We ran TM on a neutral selenium vacancy defect (next to 1 Mo and 2 V) in orthorhombic VMoSe4 (Pmma, No. 51) (24-atom cell) and found that its density of states within about 0.4 eV of the Fermi level is 0.502 states/eV per atom, its spin polarisation near the Fermi level is -9.59 % and its largest spin moment on one atom is 0.674 μB.
When tetragonal BiAu2Sr2 (P4/mbm, No. 127) is calculated with r2SCAN, the density of states within about 0.4 eV of the Fermi level is 0.500 states/eV per atom.
We ran r2SCAN+D3(BJ)-ATM on the orthorhombic AgMo6 (010) surface (Fmmm, No. 69) (11.0 Å film) and found that its surface energy is 2.9 J/m2.
We ran HSE06 on the monoclinic Hf2Y2N3 (001) surface (C2/m, No. 12) (16.4 Å film) and found that its work function is 3.7 eV.
We ran WC on the tetragonal YLiS2 (110) surface (I4_1/amd, No. 141) (9.5 Å film) and found that its ionization potential is 4.5 eV.
When a neutral Sr vacancy in SrInB2O6 (R-3) (40-atom cell) is calculated with r2SCAN (remark: doubtful: the average over energy may be far from the value at the Fermi level itself, and can even change the other way), the density of states within about 0.4 eV of the Fermi level is 0.524 states/eV per atom.
We ran AM05 on a neutral titanium-on-molybdenum antisite in cubic Mn4MoTi (F-43m, No. 216) (24-atom cell, from the pure elements) (remark: doubtful: it includes the strain energy of another functional's geometry) and found that its formation energy is -0.6 eV.
We ran HSE06 on the tetragonal CdS (100) surface (P4_2/mnm, No. 136) (10.6 Å film) and found that its mean distance to the nearest neighbour is 2.480 Å, its distance between the film's outermost nuclei is 8.334 Å and its shortest distance between two atoms is 2.422 Å.
When the orthorhombic B2NP (100) surface (Pmn2_1, No. 31) (4.3 Å film) is calculated with GW (G0W0@PBEsol), the calculated smallest direct gap is 2.358 eV.
We ran PBEsol on tetragonal Ga2HgPo4 (I-42m, No. 121) and found that its elastic constant C44 is 14.27 GPa, its Poisson's ratio (Hill average) is 0.328, its longitudinal speed of sound in a polycrystal is 2.454 km/s, its transverse speed of sound in a polycrystal is 1.241 km/s and its elastic Debye temperature is 128.2 K.
When orthorhombic Al6CoRu4Fe (Amm2, No. 38) is calculated with PET-OMat-S (machine-learned potential) (remark: not the ground state), the volume is 13 Å³/atom.
We ran HSE06 on Sc2S2Se (Immm) and found that its calculated widest gap near the Fermi level is 2.116 eV and its calculated gap between filled and empty levels is 2.116 eV.